Computed values

Calculations on the (0001) surface of TbIrIn (P-62m) (ending in Tb3Ir over Ir2In3) with DFT (r2SCAN) yield an electron work function of 3.2 eV.